Compound & Case & Functional & Remark & Net Ir growth per cycle (100 °C) [atoms/nm²] \\
\hline
deposition of iridium on Ir(111) by thermal ALD cycles of Ir(CF3COCHCOCF3)(CO)₂/H₂O & doses: 10 Pa for 2 s then 100 Pa for 10 s, with 5 s purges, hfac: hexafluoroacetylacetonate & a mean-field microkinetic model on r2SCAN+rVV10//rev-vdW-DF2 (worse than guessing on published processes) & this model missed its lab check; the model has no sink for the precursor's carbon, so any that stays limits growth; self-limited growth, with solid C favoured & 0.15 \\